## CaBe$_2$CS [P3m1], biaxially strained by +3.6% in the (0001) plane
PBE results
softest optical mode frequency at q = 0 (negative if unstable): 163.9 cm-1
mean high-frequency relative permittivity: 7.167

## HfZrCl$_4$F$_4$ [P2]
LDA results
softest optical mode frequency at q = 0 (negative if unstable): 35.71 cm-1

## Mg$_3$ZnO$_4$ [Cm]
PBE results
softest optical mode frequency at q = 0 (negative if unstable): 128.0 cm-1
mean high-frequency relative permittivity: 3.315
long-wavelength index of refraction (isotropic average): 1.821

## Ge$_5$As$_3$ [P4/mmm], ordered, space group P4/mmm, 58% unlike pairs
PET-OMAD-S (machine-learned potential) results
softest optical mode frequency at q = 0 (negative if unstable): -135.6 cm-1